a-In–Ga–Zn–O with cation ratio In:Ga:Zn = 2:1:3, 36 Zn atoms, defect-free, melt-quenched sample 7
functional: DFT-r2SCAN
remark: such values missed their lab check; a learned potential made the glass
overall mean magnitude of the ⁶⁷Zn NMR quadrupolar coupling C_Q: 22.0 MHz
mean abs(C_Q) of ⁶⁷Zn (30 sites, Zn–O CN = 4): 22.1 MHz
mean abs(C_Q) of ⁶⁷Zn (5 sites, Zn–O CN = 5): 15.8 MHz